the reaction Al(CH3)2F* → Al(CH3)F* + CH3* on Al-terminated γ-TiAl(110) was studied in harmonic transition-state theory on r2SCAN+rVV10//rev-vdW-DF2 (remark: the same calculation in rev-vdW-DF2 missed its lab check on barriers; the slab's lower magnetic state isn't used), where its log10 of the forward rate constant in s⁻¹ at 200 °C equals 11.7, its log10 of the forward rate constant in s⁻¹ at 300 °C equals 11.9, its log10 of the forward rate constant in s⁻¹ at 400 °C equals 12.1, its log10 of the reverse rate coefficient in s⁻¹ per surface site at 300 °C, for unit coverages of the reacting species equals 11.5 and its log10 of the reaction probability per incident gas molecule at 300 °C equals 0.0. Within harmonic transition-state theory on RPBE//rev-vdW-DF2, the reaction cyclo[CH(SiH)CHCHCHCH]* → (Cp)* + SiH* on Co/Si-terminated CoSi(100) is found to have a log10 of the forward rate constant in s⁻¹ at 200 °C of 7.3, a log10 of the forward rate constant in s⁻¹ at 300 °C of 8.5, a log10 of the forward rate constant in s⁻¹ at 400 °C of 9.4 and a log10 of the reverse rate coefficient in s⁻¹ per surface site at 300 °C, for unit coverages of the reacting species of 8.1. the reaction AlH(CH3)2Cl* + Cu* → Al(CH3)2Cl* + CuH* on Al-terminated θ-CuAl2(001) was studied in harmonic transition-state theory on optB88-vdW//rev-vdW-DF2 (remark: the same calculation in rev-vdW-DF2 missed its lab check on barriers; an adsorbate has partly split; the surface itself rearranges), where its log10 of the site-normalized forward rate constant in s⁻¹ at unit coverages, 200 °C equals 8.0, its log10 of the site-normalized forward rate constant in s⁻¹ at unit coverages, 300 °C equals 9.0 and its log10 of the site-normalized forward rate constant in s⁻¹ at unit coverages, 400 °C equals 9.6. Within harmonic transition-state theory on rev-vdW-DF2, the carbon-depositing step CC(C)O* → CCO* + C* on the (110) face of molybdenum (remark: this method missed its lab check on barriers) is found to have a log10 of the forward rate constant in s⁻¹ at 200 °C of 6.8, a log10 of the forward rate constant in s⁻¹ at 300 °C of 8.1, a log10 of the forward rate constant in s⁻¹ at 400 °C of 9.1 and a log10 of the reverse rate coefficient in s⁻¹ per surface site at 300 °C, for unit coverages of the reacting species of 1.0.